Computed values

We ran r2SCAN ΔSCF on r2SCAN+rVV10 geometries on a surface Co atom (bonded to H and 9 Co; level with the adsorbate-free surface's top heavy atom; one of 4 alike) beside the adsorbed product of the step H2 → H* + H* (H2 dissociates at a bond to H) on clean Co(0001) (coverage 1.19 × 10¹⁴ cm⁻²) (remark: its calibration, in a metal, may not carry over; the product may have lower forms; about the mean of a spin-split line) and found that its Co 2p3/2 core-level binding energy (CLBE, Fermi-level reference, aligned to one measured peak) is 778.34 eV.